DFT results

| Compound | Symmetry | Method | Remark | Formation energy [eV per atom] | observed |
|---|---|---|---|---|---|
| monoclinic Ga₇BN₈ | #6 | DFT (PBEsol) | - | -0.60 | - |
| monoclinic ZrWSe₄ | #7 | PW91 | doubtful: it includes the strain energy of another functional's geometry | -0.59 | - |
| rhombohedral CoHfO₃ | #148 | DFT (PBE) | - | -2.20 | - |
| monoclinic HfTiS₂Se₂ | #5 | PW91 | doubtful: it includes the strain energy of another functional's geometry | -1.07 | - |
| CdSiN2 | P-6m2 | r2SCAN+D3(BJ) | - | 0.98 | - |
| PdCoSi2 | P4mm | DFT (PBE) | - | -0.43 | - |
| Sr2CaGa3Ge3H3 | R3 | PET-OMat-S+D3(BJ) (machine-learned potential) | - | -0.52 | - |
| hexagonal WO₃ | #191 | DFT (PBEsol) | doubtful: it includes the strain energy of another functional's geometry | -2.16 | WO3 (P21/c): formation enthalpy = -838.6 kJ/mol, or -2.173 eV/atom (298 K) |